First-principles data

Nb5Ta3N8 (P-6m2), carbon-on-nitrogen substitution (site 1 of 4), doped with 12.5% carbon by AM05 -> density of states N(E) averaged over approximately E_F ± 0.4 eV 0.246 states/eV per atom
IrSr6Ba8 (R-3) by HSE06 -> density of states N(E) averaged over approximately E_F ± 0.4 eV 1.020 states/eV per atom
dihafnium silicide (I4/mcm), platinum-on-hafnium substitution, 1 out of 16 by r²SCAN -> density of states N(E) averaged over approximately E_F ± 0.4 eV 0.512 states/eV per atom
Al2Co (P4/mmm), tin-on-aluminum substitution, 1 out of 16 by PBEsol -> density of states N(E) averaged over approximately E_F ± 0.4 eV 0.480 states/eV per atom
NbTiPb2O6 (P4/mmm), antimony-on-lead substitution, 1 out of 8 by PBEsol -> density of states N(E) averaged over approximately E_F ± 0.4 eV 0.319 states/eV per atom
L12-ordered Pt3Co, gold-on-platinum substitution, 1 out of 24 by PBEsol -> density of states N(E) averaged over approximately E_F ± 0.4 eV 1.319 states/eV per atom, spin polarisation near the Fermi level -45.40 %, maximum local spin moment 1.918 Bohr magnetons
MoTaS2Se2 (Pmc21), neutral tantalum-on-molybdenum antisite, 24-atom supercell by HSE06+D3(BJ) -> density of states N(E) averaged over approximately E_F ± 0.4 eV 0.351 states/eV per atom
MoSrF6 (R-3), oxygen-on-fluorine substitution, doped with 4.17% oxygen by PBEsol (remark: doubtful: the average over energy may be far from the value at the Fermi level itself, and can even change the other way) -> density of states N(E) averaged over approximately E_F ± 0.4 eV 0.418 states/eV per atom
Al3Ga4ZnCa2 (P-4m2), tin-on-zinc substitution, 1 out of 4 by HSE06 -> density of states N(E) averaged over approximately E_F ± 0.4 eV 0.176 states/eV per atom
Hg3Sr (P63/mmc), sodium-on-strontium substitution, 1 out of 6 by PBEsol -> density of states N(E) averaged over approximately E_F ± 0.4 eV 0.464 states/eV per atom
ζ′-SnAu5, indium-on-gold substitution (next to 10 Au and 2 Sn), 1 out of 20 by HSE06 (remark: doubtful) -> density of states N(E) averaged over approximately E_F ± 0.4 eV 0.204 states/eV per atom
Co8ZrSc3 (R3m), hafnium-on-scandium substitution (next to 12 Co, 1 Sc and 3 Zr), 1 out of 9 by optB86b-vdW -> density of states N(E) averaged over approximately E_F ± 0.4 eV 1.292 states/eV per atom